| Formula | System | Method | Remark | Result |
|---|---|---|---|---|
| the reaction cyclo[C(CH2CH3)CH2CH2CH2CH2CH]* → cyclo[C(CH2CH3)CH2CH2CH2CHCH]* + H* on Mo(110) | - | harmonic transition-state theory on RPBE//rev-vdW-DF2 | - | log10 of the reverse rate constant in s⁻¹ at 300 °C, per site at unit coverages 7.4; log10 of the reaction probability per incident gas molecule at 300 °C -8.6 |
| the reaction Al(CH3)3I* + ScI2* → Al(CH3)2I* + Sc(CH3)I2* on Al/Sc-terminated Al3Sc(111) | - | harmonic transition-state theory on optB88-vdW//rev-vdW-DF2 | the same calculation in rev-vdW-DF2 missed its lab check on barriers; the saddle is only one stage's, and another may be higher; DFT didn't follow the whole path | log10 of the reverse rate constant in s⁻¹ at 300 °C, per site at unit coverages 6.8 |
| CH$_{2}$CH$_{2}$I(ads) → CH$_{2}$ICH(ads) + H(ads) on the Ru(0001) surface | - | harmonic transition-state theory on rev-vdW-DF2 | this method missed its lab check on barriers; only an estimate, as no saddle converged; a reactant or product has no intact minimum | log10 of the reverse rate constant in s⁻¹ at 300 °C, per site at unit coverages 9.5 |
| Cl atom transfer from adsorbed SiHCl to the Si-terminated (112) surface of tetragonal MoSi$_{2}$, leaving SiH* | - | harmonic transition-state theory on optB88-vdW//rev-vdW-DF2 | the same calculation in rev-vdW-DF2 missed its lab check on barriers; the surface itself rearranges | log10 of the reverse rate constant in s⁻¹ at 300 °C, per site at unit coverages 7.7 |
| the reaction acac* + H2O2* → Hacac* + OOH* on Rh(111) | Hacac: acetylacetone (enol), acac: acetylacetonate | harmonic transition-state theory on RPBE//rev-vdW-DF2 | a bond is so stretched that an adsorbate may be little more than its pieces; the path may rise further; only an estimate, as no saddle converged | log10 of the reverse rate constant in s⁻¹ at 300 °C, per site at unit coverages 11.5 |
| CH$_{3}$I(ads) → CH$_{3}$(ads) + I(ads) on Si-terminated TaSi$_{2}$(10-12) | - | harmonic transition-state theory on optB88-vdW//rev-vdW-DF2 | the same calculation in rev-vdW-DF2 missed its lab check on barriers; the surface itself rearranges | log10 of the reverse rate constant in s⁻¹ at 300 °C, per site at unit coverages -5.4 |
| Cl ligand transfer (C5H5)TiCl3(a) + Al(CH$_{3}$)$_{2}$Cl(a) → (C5H5)TiCl2(a) + Al(CH$_{3}$)$_{2}$Cl$_{2}$(a) on the (110) face of Al$_{3}$Ti terminated by aluminum | - | harmonic transition-state theory on r²SCAN+rVV10//rev-vdW-DF2 | the same calculation in rev-vdW-DF2 missed its lab check on barriers; may include the slab's own magnetism; only an estimate, as no saddle converged | log10 of the reverse rate constant in s⁻¹ at 300 °C, per site at unit coverages 4.9 |
| *AlH(CH$_{3}$)$_{2}$Cl → *AlH(CH$_{3}$)$_{2}$ + *Cl on theta-CuAl$_{2}$(001) (Al-terminated) | - | harmonic transition-state theory on r²SCAN+rVV10//rev-vdW-DF2 | the same calculation in rev-vdW-DF2 missed its lab check on barriers | log10 of the reverse rate constant in s⁻¹ at 300 °C, per site at unit coverages 11.9 |
| reaction of Ti(CH$_{3}$)$_{2}$* with H* to form Ti(CH$_{3}$)* and CH$_{4}$* on Si-terminated C49-TiSi$_{2}$(021) (cell with a < c < b) | - | harmonic transition-state theory on rev-vdW-DF2 | this method missed its lab check on barriers; the barrier may be far too high, as the path may not begin at the reactant's lowest pose; the path may not begin at the reactant's pose | log10 of the reverse rate constant in s⁻¹ at 300 °C, per site at unit coverages 1.3 |
| cyclo[C(CH$_{3}$)(NCH$_{3}$)N(CH$_{3}$)SiH]_ads → cyclo[C(CH$_{3}$)(NCH$_{3}$)N(CH$_{3}$)Si]_ads + H_ads at the iridium (111) surface | - | harmonic transition-state theory on optB88-vdW//rev-vdW-DF2 | the same calculation in rev-vdW-DF2 missed its lab check on barriers | log10 of the reverse rate constant in s⁻¹ at 300 °C, per site at unit coverages 3.6 |